Computed values

Calculations on InAsSe (Pnma, no. 62) with HSE06 + spin-orbit coupling yield an intrinsic carrier concentration n$_i$ at T = 600 K of 3.5e+14 cm^-3 and an intrinsic carrier concentration n$_i$ at T = 900 K of 3.7e+16 cm^-3. Calculations on BiSnBS$_4$ (P2$_1$, no. 4) with HSE06 + spin-orbit coupling yield an intrinsic carrier concentration n$_i$ at T = 900 K of 3.6e+15 cm^-3. With r2SCAN + spin-orbit coupling, we obtain for Ga$_2$AlSb$_3$ (I-4m2, no. 119) (remark: The undoped crystal's own electrons and holes change the coefficient by 10 μV/K or more up to 10¹⁹ per cm³ at 900 K, and the second set's often at heavier doping and lower temperature too. Those values hang on the gap, and on giving electrons and holes the same relaxation time. r2SCAN usually makes a gap too narrow. HSE06 gives these bands a gap of 0.96 eV) an intrinsic carrier concentration n$_i$ at T = 600 K of 3.2e+16 cm^-3 and an intrinsic carrier concentration n$_i$ at T = 900 K of 6.6e+17 cm^-3. With r2SCAN + spin-orbit coupling, we obtain for SrHg2Sn2 (C2/m) (remark: The undoped crystal's own electrons and holes change the coefficient by 10 μV/K or more up to 10²¹ per cm³ at 300 K, up to 10²¹ at 600 K and up to 10²¹ at 900 K, and the second set's often at heavier doping and lower temperature too. Those values, of which some even have their sign reversed, hang on the overlap, and on giving electrons and holes the same relaxation time. r2SCAN can close a real gap) an intrinsic carrier concentration n$_i$ at T = 300 K of 6.8e+20 cm^-3, an intrinsic carrier concentration n$_i$ at T = 600 K of 7.1e+20 cm^-3 and an intrinsic carrier concentration n$_i$ at T = 900 K of 7.6e+20 cm^-3. With r2SCAN + spin-orbit coupling, we obtain for CaCdPb (P-62m, no. 189) (remark: The undoped crystal's own electrons and holes change the coefficient by 10 μV/K or more up to 10²⁰ per cm³ at 300 K, up to 10²¹ at 600 K and up to 10²¹ at 900 K, and the second set's often at heavier doping and lower temperature too. Those values, of which some even have their sign reversed, hang on the overlap, and on giving electrons and holes the same relaxation time. r2SCAN can close a real gap. HSE06 gives these bands no gap) an intrinsic carrier concentration n$_i$ at T = 300 K of 5.9e+20 cm^-3, an intrinsic carrier concentration n$_i$ at T = 600 K of 6.1e+20 cm^-3 and an intrinsic carrier concentration n$_i$ at T = 900 K of 6.4e+20 cm^-3. With r2SCAN + spin-orbit coupling, we obtain for SrCuSbTe3 (P21/m) (remark: The undoped crystal's own electrons and holes change the coefficient by 10 μV/K or more up to 10¹⁹ per cm³ at 600 K and up to 10²⁰ at 900 K, and the second set's often at heavier doping and lower temperature too. Those values, of which some even have their sign reversed, hang on the gap, and on giving electrons and holes the same relaxation time. r2SCAN usually makes a gap too narrow. HSE06 gives these bands a gap of 0.89 eV) an intrinsic carrier concentration n$_i$ at T = 300 K of 5.9e+15 cm^-3, an intrinsic carrier concentration n$_i$ at T = 600 K of 1.2e+18 cm^-3 and an intrinsic carrier concentration n$_i$ at T = 900 K of 9.2e+18 cm^-3. Calculations on MnAlSi (Pnma, no. 62) with r2SCAN + spin-orbit coupling (remark: The undoped crystal's own electrons and holes change the coefficient by 10 μV/K or more up to 10¹⁸ per cm³ at 600 K and up to 10¹⁹ at 900 K, and the second set's often at heavier doping and lower temperature too. Those values, of which some even have their sign reversed, hang on the gap, and on giving electrons and holes the same relaxation time) yield an intrinsic carrier concentration n$_i$ at T = 600 K of 1.8e+17 cm^-3 and an intrinsic carrier concentration n$_i$ at T = 900 K of 5.4e+18 cm^-3. With r2SCAN + spin-orbit coupling, we obtain for Li$_3$Ag$_2$Ge$_3$ (Pn-3m, no. 224) (remark: The undoped crystal's own electrons and holes change the coefficient by 10 μV/K or more up to 10²¹ per cm³ at 300 K, up to 10²¹ at 600 K and up to 10²¹ at 900 K, and the second set's often at heavier doping and lower temperature too. Those values, of which some even have their sign reversed, hang on the overlap, and on giving electrons and holes the same relaxation time. r2SCAN can close a real gap. HSE06 gives these bands no gap) an intrinsic carrier concentration n$_i$ at T = 300 K of 8.3e+20 cm^-3, an intrinsic carrier concentration n$_i$ at T = 600 K of 9.3e+20 cm^-3 and an intrinsic carrier concentration n$_i$ at T = 900 K of 1.1e+21 cm^-3. Calculations on GaAl4Sb5 (Imm2) with r2SCAN + spin-orbit coupling (remark: The undoped crystal's own electrons and holes change the coefficient by 10 μV/K or more up to 10¹⁸ per cm³ at 900 K, and the second set's often at heavier doping and lower temperature too. Those values hang on the gap, and on giving electrons and holes the same relaxation time. r2SCAN usually makes a gap too narrow. HSE06 gives these bands a gap of 1.38 eV) yield an intrinsic carrier concentration n$_i$ at T = 600 K of 1e+15 cm^-3 and an intrinsic carrier concentration n$_i$ at T = 900 K of 7.9e+16 cm^-3. With r2SCAN + spin-orbit coupling, we obtain for BiInO$_4$ (P2/c, no. 13) (remark: The undoped crystal's own electrons and holes change the coefficient by 10 μV/K or more up to 10¹⁹ per cm³ at 300 K, up to 10²⁰ at 600 K and up to 10²¹ at 900 K, and the second set's often at heavier doping and lower temperature too. Those values, of which some even have their sign reversed, hang on the gap, and on giving electrons and holes the same relaxation time. r2SCAN usually makes a gap too narrow. HSE06 gives these bands a gap of 1.16 eV) an intrinsic carrier concentration n$_i$ at T = 300 K of 1.9e+17 cm^-3, an intrinsic carrier concentration n$_i$ at T = 600 K of 6.1e+18 cm^-3 and an intrinsic carrier concentration n$_i$ at T = 900 K of 2.3e+19 cm^-3. With HSE06 + spin-orbit coupling, we obtain for ThGa$_2$ (I4$_1$/amd, no. 141) an intrinsic carrier concentration n$_i$ at T = 300 K of 1.9e+19 cm^-3, an intrinsic carrier concentration n$_i$ at T = 600 K of 7.5e+19 cm^-3 and an intrinsic carrier concentration n$_i$ at T = 900 K of 1.8e+20 cm^-3. Calculations on HgCdTeS (R3m, no. 160) with HSE06 + spin-orbit coupling yield an intrinsic carrier concentration n$_i$ at T = 300 K of 5.5e+17 cm^-3, an intrinsic carrier concentration n$_i$ at T = 600 K of 2.8e+18 cm^-3 and an intrinsic carrier concentration n$_i$ at T = 900 K of 7.1e+18 cm^-3. Calculations on Ta$_2$Rh$_2$InSb (I-42d, no. 122) with r2SCAN + spin-orbit coupling (remark: The undoped crystal's own electrons and holes change the coefficient by 10 μV/K or more up to 10¹⁹ per cm³ at 900 K, and the second set's often at heavier doping and lower temperature too. Those values hang on the gap, and on giving electrons and holes the same relaxation time. HSE06 gives these bands a gap of 1.21 eV) yield an intrinsic carrier concentration n$_i$ at T = 600 K of 1.6e+16 cm^-3 and an intrinsic carrier concentration n$_i$ at T = 900 K of 7.2e+17 cm^-3.